Computed values

formula  case  method  remark  result
Ge(100)-(2×1) slab, one OH plus one H per dimer, every OH on the same row side, after Cl substitution of 1.6 OH per square nanometre  reaction OH(surface) + HCl(g) → Cl(surface) + H2O(g), 1.28 nm² cell  RPA@PBEsol//r2SCAN+rVV10  r2SCAN+rVV10 missed its lab check on metals  mean reaction energy (from zero up to this coverage) -0.60 eV
initially bare Si(100), with buckled dimers (p(2×2)), after adsorbing 5.1 I per nm²  reaction HI(g) → I(surface) + 1/2 H2(g), 1.18 nm² cell  RPBE//r2SCAN+rVV10  r2SCAN+rVV10 missed its lab check on metals  mean reaction energy (from zero up to this coverage) -1.39 eV
InP(110) slab, initially bare, with Br surface coverage of 12.2 atoms per square nanometre  reaction HBr(g) → Br(surface) + 1/2 H2(g), 1.47 nm² cell  r2SCAN+rVV10  this method missed its lab check on metals; a rebuilt layer, which a real surface needn't reach  mean reaction energy (from zero up to this coverage) -0.90 eV
initially bare Si₀.₅Ge₀.₅(100)-p(2×2) with buckled dimers after adsorption of 6.5 Cl per nm²  reaction 1/2 Cl2(g) → Cl(surface), 1.23 nm² cell  RPBE//r2SCAN+rVV10  r2SCAN+rVV10 missed its lab check on metals; one random arrangement of the alloy  mean reaction energy (from zero up to this coverage) -2.01 eV; mean reaction energy (from 4.9 per nm² up to this coverage) -1.89 eV
Cu(100) slab, initially bare, with S surface coverage of 11.8 atoms per square nanometre  reaction S(g) → S(surface), 1.01 nm² cell  r2SCAN+rVV10  this method missed its lab check; a rebuilt layer, which a real surface needn't reach  mean reaction energy (from zero up to this coverage) -4.26 eV
Ir(100) slab, initially bare, with O surface coverage of 3.4 atoms per square nanometre  reaction O(g) → O(surface), 1.18 nm² cell  r2SCAN+rVV10  this method missed its lab check  mean reaction energy (from zero up to this coverage) -5.03 eV
initially bare Ag(111), after adsorbing 1.2 F per nm²  reaction HF(g) → F(surface) + 1/2 H2(g), 0.86 nm² cell  r2SCAN+rVV10  this method missed its lab check  mean reaction energy (from zero up to this coverage) -0.11 eV
hydroxylated monoclinic ZrO2(001), with 7.5 bridging OH per nm², after replacing 3.7 OH per nm² by Br  reaction OH(surface) + 1/2 Br2(g) → Br(surface) + 1/2 O2(g) + 1/2 H2(g), 1.07 nm² cell  rev-vdW-DF2//r2SCAN+rVV10  not checked against measurements  mean reaction energy (from zero up to this coverage) 1.98 eV
β-Si₃N₄(0001) with 6.0 OH and 6.0 NH per nm², after replacing 0.7 OH per nm² by Br  reaction OH(surface) + 1/2 Br2(g) → Br(surface) + 1/2 O2(g) + 1/2 H2(g), 1.50 nm² cell  r2SCAN+rVV10  not checked against measurements; the starting surface has a lower form  mean reaction energy (from zero up to this coverage) 2.35 eV
clean hexagonal La₂O₃(0001) surface after substitution of 7.5 O nm⁻² by 2 F each  reaction O(surface) + F2(g) → 2 F(surface) + 1/2 O2(g), 1.20 nm² cell  r2SCAN+rVV10  not checked against measurements; a rebuilt layer, which a real surface needn't reach  mean reaction energy (from zero up to this coverage) -6.60 eV
Co(0001) slab, initially bare, with Cl surface coverage of 14.3 atoms per square nanometre  reaction Cl(g) → Cl(surface), 0.63 nm² cell  rev-vdW-DF2//r2SCAN+rVV10  r2SCAN+rVV10 missed its lab check; a rebuilt layer, which a real surface needn't reach  mean reaction energy (from zero up to this coverage) -2.93 eV
4H-SiC(0001̄) with a full H monolayer on the surface C atoms, after 9.2 nm⁻² of the H have been replaced by F  reaction H(surface) + HF(g) → F(surface) + H2(g), 0.98 nm² cell  HSE06//r2SCAN+rVV10  r2SCAN+rVV10 missed its lab check on metals; a rebuilt layer, which a real surface needn't reach; on the hexagonally stacked one of this polytype's two terraces; this coverage is unstable against its neighbours, or a lower structure was missed  mean reaction energy (from zero up to this coverage) 0.55 eV; mean reaction energy (from 6.1 per nm² up to this coverage) 0.15 eV